zinc-blende GaAs (F-43m), Te on As's site next to a vacancy of As, charge +2, atom: As with 4 Ga at 2.40 to 2.49 Å, 4.0 Å from the defect
functional: r2SCAN meta-GGA
ground-state Bader charge of As: -0.65 e
change in As Bader charge relative to the perfect crystal: 0.02 e

CuAu-I ordered In0.5Ga0.5As (P-4m2, tetragonal), substitutional Be impurity at the Ga site, In and Ga in alternate (001) planes (the real alloy is mostly random), charge -1, atom: As with 1 Be at 2.32 Å, 1 Ga at 2.47 Å and 2 In at 2.61 Å, 2.3 Å from the defect
functional: r2SCAN meta-GGA
ground-state Bader charge of As: -0.93 e
change in As Bader charge relative to the perfect crystal: -0.24 e